1. Sr3Rh2Ga4 (C2/m, No. 12): r²SCAN distance between the nearest rhodium and gallium atoms 2.45 angstrom, distance between the nearest strontium and rhodium atoms 3.24 angstrom, distance between the nearest strontium and gallium atoms 3.25 angstrom
2. U2Os3Si5 (C2/c, No. 15): r²SCAN Fermi-level DOS including spin-orbit effects 0.77 per eV per atom
3. Y2Zn (Pnma): r²SCAN Y 4d PDOS per atom integrated over occupied states 2.3, barycentre of the filled part of the Y 4d band referenced to the Fermi energy -1.34 eV, Zn 3d PDOS per atom integrated over occupied states 9.9, barycentre of the filled part of the Zn 3d band referenced to the Fermi energy -7.15 eV
4. Cs4Fe2S5 (P-1, No. 2): r2SCAN+rVV10 E_hull 0.0 meV atom⁻¹, cohesion energy 3.76 eV/atom, density 3.88 g/cm3